First-principles data

At the HSE06 hybrid DFT level, a Si vacancy with added H near the interface of HfO2/SiO2 on Si0.75Ge0.25(001) strained to Si (3.1 Å into the Si0.75Ge0.25 from interface 1, the upper (001) face of Si0.75Ge0.25 against SiO2) (remark: one site in one model; the defect moves or rebonds away from this site; an unsure charge correction; not checked against measurements) shows a binding energy (positive if bound) relative to interstitial H 6.6 Å into the Si0.75Ge0.25 (Fermi level at the VBM of Si0.75Ge0.25) of 1.08 eV, a binding energy (positive if bound) relative to interstitial H 6.6 Å into the Si0.75Ge0.25 (Fermi level at mid-gap of Si0.75Ge0.25) of 1.54 eV and a binding energy (positive if bound) relative to interstitial H 6.6 Å into the Si0.75Ge0.25 (Fermi level at the CBM of Si0.75Ge0.25) of 1.17 eV.